Calculated properties

1. Σ15 (5-12)[11-2] symmetric tilt grain boundary in rock-salt TiN: PBEsol (remark: not checked against measurements) γ$_{GB}$ 2.783 J m-2